First-principles data

TlSnTe2 (space group P-3m1), (0001) surface by r²SCAN+rVV10 -> specific surface energy 0.30 J m⁻²
rhombohedral SmBiTe$_3$(0001) surface (space group No. 160) by r²SCAN+rVV10 -> specific surface energy 0.17 J m⁻²